DFT results

trigonal LiNbO3, Fe_{Li}
functional: DFT-HSE06
nearest-neighbor Fe-O distance (charge state +3): 1.84 Å
Fe dopant offset from the lattice site at q = +3: 0.18 Å
nearest-neighbor Fe-O distance (charge state +2): 1.97 Å
Fe dopant offset from the lattice site at q = +2: 0.08 Å
nearest-neighbor Fe-O distance (charge state +1): 2.08 Å
Fe dopant offset from the lattice site at q = +1: 0.10 Å

rhombohedral BaTiO3, Fe_{Ti}
functional: DFT-HSE06
nearest-neighbor Fe-O distance (charge state +1): 1.73 Å
Fe dopant offset from the lattice site at q = +1: 0.15 Å
nearest-neighbor Fe-O distance (charge state -1): 1.99 Å
Fe dopant offset from the lattice site at q = -1: 0.05 Å
nearest-neighbor Fe-O distance (charge state -2): 2.09 Å
Fe dopant offset from the lattice site at q = -2: 0.13 Å

HfSiO4 (space group I41/amd), Fe on Si's site
functional: DFT-r2SCAN
nearest-neighbor Fe-O distance (charge state -1): 1.82 Å
Fe dopant offset from the lattice site at q = -1: 0.00 Å
nearest-neighbor Fe-O distance (charge state -2): 1.87 Å
Fe dopant offset from the lattice site at q = -2: 0.00 Å
nearest-neighbor Fe-O distance (charge state -3): 1.88 Å
Fe dopant offset from the lattice site at q = -3: 0.06 Å

WO3 (space group P21/c), Fe_{i}
functional: DFT-r2SCAN
nearest-neighbor Fe-O distance (charge state +5): 1.84 Å
nearest-neighbor Fe-O distance (charge state +4): 1.80 Å
nearest-neighbor Fe-O distance (charge state +3): 2.01 Å
nearest-neighbor Fe-O distance (charge state +2): 1.99 Å

ferroelectric orthorhombic HfO2, Fe_{Hf}
functional: DFT-r2SCAN
remark: this charge state isn't settled
nearest-neighbor Fe-O distance (charge state -4): 1.90 Å
Fe dopant offset from the lattice site at q = -4: 1.12 Å